DFT results

- Cu2InAlS4 (I-42m): r2SCAN with spin–orbit coupling (remark: The undoped crystal's own electrons and holes change the coefficient by 10 μV/K or more up to 10¹⁸ per cm³ at 900 K, and the second set's often at heavier doping and lower temperature too. Those values hang on the gap, and on giving electrons and holes the same relaxation time. r2SCAN usually makes a gap too narrow. HSE06 gives these bands a gap of 1.75 eV) Seebeck coefficient along a at zero doping and T = 600 K -498 μV K⁻¹, Seebeck coefficient along a at zero doping and T = 900 K -334 μV K⁻¹, Sc (undoped, 600 K) -521 μV K⁻¹, Sc (undoped, 900 K) -355 μV K⁻¹
- SrCaZnSbP (No. 36): r2SCAN with spin–orbit coupling (remark: The undoped crystal's own electrons and holes change the coefficient by 10 μV/K or more up to 10¹⁸ per cm³ at 600 K and up to 10¹⁹ at 900 K, and the second set's often at heavier doping and lower temperature too. Those values hang on the gap, and on giving electrons and holes the same relaxation time. r2SCAN usually makes a gap too narrow. HSE06 gives these bands a gap of 0.61 eV) Sc (undoped, 300 K) -154 μV K⁻¹, Sc (undoped, 600 K) -132 μV K⁻¹, Sc (undoped, 900 K) -128 μV K⁻¹